Task: estimate the PBEsol result for a neutral cobalt-on-nickel antisite (Co(Ni)) in IrCoNi2Al4 [R-3m, no. 166] (32-atom simulation cell).
Answer: density of states within about 0.4 eV of the Fermi energy 0.513 states/eV per atom, spin polarization near the Fermi level -7.09 %, net μ_spin per cell 3.763 μB and maximum spin magnetic moment on a single atom 0.537 μB

Task: estimate the LAK result for PbGe3 [P-4m2, no. 115].
Answer: density of states within about 0.4 eV of the Fermi energy 0.066 states/eV per atom

Task: estimate the r2SCAN result for silicon-site lithium (Li(Si)) in Ir3Si [I4/mcm, no. 140] (sublattice concentration 1/8).
Answer: density of states within about 0.4 eV of the Fermi energy 0.639 states/eV per atom

Q: What does PBEsol give for Ga substituting for Si (site 1 of 3) in Nb2W3Si3C8 [P3m1] (16.7% Ga)?
A: The density of states within about 0.4 eV of the Fermi energy is 0.450 states/eV per atom.

Task: estimate the r2SCAN+rVV10 result for a neutral platinum-on-tantalum antisite (Pt(Ta)) in TaVPt6 [P4/mmm, no. 123] (32-atom simulation cell).
Answer: density of states within about 0.4 eV of the Fermi energy 0.666 states/eV per atom, spin polarization near the Fermi level 40.66 %, net μ_spin per cell 5.703 μB and maximum spin magnetic moment on a single atom 1.907 μB

Task: estimate the optB88-vdW result for La4CuZn [P4/mmm, no. 123].
Answer: density of states within about 0.4 eV of the Fermi energy 1.317 states/eV per atom

Task: estimate the PBEsol result for O substituting for N in FeCo2InN [P4/mmm] (1 in 6).
Answer: density of states within about 0.4 eV of the Fermi energy 0.979 states/eV per atom, spin polarization near the Fermi level -39.60 %, net μ_spin per cell 19.57 μB and maximum spin magnetic moment on a single atom 1.758 μB

Task: estimate the r2SCAN result for copper-site zinc (Zn(Cu)) (site 3 of 9) in Pd2AgCu9Sn4 [Pm, no. 6] (sublattice concentration 1/18).
Answer: density of states within about 0.4 eV of the Fermi energy 0.276 states/eV per atom

Task: estimate the HSE06 result for a neutral missing niobium atom (Va(Nb)) in NbVMo2 [Fm-3m, no. 225] (32-atom simulation cell).
Answer: density of states within about 0.4 eV of the Fermi energy 0.613 states/eV per atom

Task: estimate the GAM result for a neutral molybdenum-on-vanadium antisite (Mo(V)) in Mo2VO6 [P4_2/mnm, no. 136] (36-atom simulation cell).
Answer: density of states within about 0.4 eV of the Fermi energy 0.471 states/eV per atom, spin polarization near the Fermi level 17.88 %, net μ_spin per cell 6.195 μB and maximum spin magnetic moment on a single atom 1.490 μB

Task: estimate the LDA result for cobalt-site iridium (Ir(Co)) in Co2NiAgAl4 [C2/m, no. 12] (sublattice concentration 1/8).
Answer: density of states within about 0.4 eV of the Fermi energy 0.463 states/eV per atom

Task: estimate the r2SCAN+SOC result for Hf3Rh2CuGaAl2 [Cm, no. 8] (remark: doubtful: the average over energy may be far from the value at the Fermi level itself, and can even change the other way).
Answer: density of states within about 0.4 eV of the Fermi energy 0.334 states/eV per atom

Q: What does HSE06 give for indium-site mercury (Hg(In)) in L12 Ag3In (sublattice concentration 1/8) (remark: doubtful)?
A: The density of states within about 0.4 eV of the Fermi energy is 0.274 states/eV per atom.

Task: estimate the HSE06 result for a neutral missing nickel atom (v(Ni)) (next to 6 Ni and 6 Pt) in Pt7Ni5 [P2/m, no. 10] (24-atom simulation cell) (remark: doubtful: the cells may be in different spin or electronic states, so their differences needn't come from the stated change).
Answer: density of states within about 0.4 eV of the Fermi energy 0.413 states/eV per atom, spin polarization near the Fermi level -16.81 %, net μ_spin per cell 14.91 μB and maximum spin magnetic moment on a single atom 1.416 μB

Q: What does r2SCAN give for oxygen-site fluorine (F(O)) (site 3 of 3) in Ca3Cu2O5 [Immm, no. 71] (doped with 20% fluorine)?
A: The density of states within about 0.4 eV of the Fermi energy is 0.167 states/eV per atom.

Q: What does LDA give for platinum-site nickel (Ni(Pt)) in Y2PtSi3 [P6/mmm, no. 191] (sublattice concentration 1/4)?
A: The density of states within about 0.4 eV of the Fermi energy is 0.355 states/eV per atom.

Task: estimate the HSE06 result for aluminum-site gallium (Ga(Al)) (next to 4 Rh and 4 Ru) in RuRhCoAl3 [P4mm, no. 99] (sublattice concentration 1/12).
Answer: density of states within about 0.4 eV of the Fermi energy 0.207 states/eV per atom

Q: What does rVV10 give for gallium-site silver (Ag(Ga)) in hexagonal GaTe (sublattice concentration 1/16)?
A: The density of states within about 0.4 eV of the Fermi energy is 0.157 states/eV per atom.

Task: estimate the HSE06 result for Hf2TiCu4Si4 [C2/m, no. 12].
Answer: density of states within about 0.4 eV of the Fermi energy 0.324 states/eV per atom

Q: What does r2SCAN give for a neutral native nitrogen interstitial (N(i)) in Ti8Al4C3N [P2/m, no. 10] (32-atom simulation cell)?
A: The density of states within about 0.4 eV of the Fermi energy is 0.372 states/eV per atom.

Task: estimate the LDA result for nitrogen-site phosphorus (P(N)) (site 2 of 3) in Ti6V2CN3 [Cm, no. 8] (doped with 16.7% phosphorus).
Answer: density of states within about 0.4 eV of the Fermi energy 0.680 states/eV per atom

Q: What does HISS+SOC give for Ru4Cu3O12 [Im-3, no. 204]?
A: The density of states within about 0.4 eV of the Fermi energy is 0.216 states/eV per atom.

Task: estimate the r2SCAN result for tellurium-site sulfur (S(Te)) (site 1 of 3) in Pt2Te3 [R-3m, no. 166] (doped with 4.17% sulfur).
Answer: density of states within about 0.4 eV of the Fermi energy 0.306 states/eV per atom

Task: estimate the PBEsol result for a neutral native gallium interstitial (Ga(i)) in In6GaN2As5 [R3m, no. 160] (42-atom simulation cell).
Answer: density of states within about 0.4 eV of the Fermi energy 0.129 states/eV per atom

Task: estimate the HSE06 result for CrCo2Zn2 [I4/mmm, no. 139].
Answer: density of states within about 0.4 eV of the Fermi energy 0.460 states/eV per atom

Task: estimate the PBEsol result for a neutral Mg vacancy in Mg2NiAl3 [P63/mmc] (36-atom cell).
Answer: density of states within about 0.4 eV of the Fermi energy 0.344 states/eV per atom

Q: What does HSE06 give for a neutral missing aluminum atom (v(Al)) (site 1 of 5) in ZnGa3Al12 [P4/mmm, no. 123] (32-atom simulation cell)?
A: The density of states within about 0.4 eV of the Fermi energy is 0.347 states/eV per atom.

Q: What does r2SCAN+rVV10 give for a neutral missing sulfur atom (v(S)) (site 6 of 7) in Mo3ReS7Te [Pm, no. 6] (24-atom simulation cell)?
A: The density of states within about 0.4 eV of the Fermi energy is 0.338 states/eV per atom, the spin polarization near the Fermi level is 9.06 %, the net μ_spin per cell is 0.906 μB and the maximum spin magnetic moment on a single atom is 0.303 μB.

Q: What does HSE06 give for neutral oxygen at an interstitial site (O(i)) in MgScNi [P4/mmm, no. 123] (24-atom simulation cell)?
A: The density of states within about 0.4 eV of the Fermi energy is 0.416 states/eV per atom.

Task: estimate the PBEsol result for ScInAl [P-6m2, no. 187].
Answer: density of states within about 0.4 eV of the Fermi energy 0.446 states/eV per atom

Q: What does HISS give for Ti3Fe [Pm-3n, no. 223]?
A: The density of states within about 0.4 eV of the Fermi energy is 0.845 states/eV per atom.

Task: estimate the r2SCAN result for aluminum-site gallium (Ga(Al)) (4-fold site) in Sr2Pt4CuAl3 [P-4m2, no. 115] (sublattice concentration 1/12).
Answer: density of states within about 0.4 eV of the Fermi energy 0.425 states/eV per atom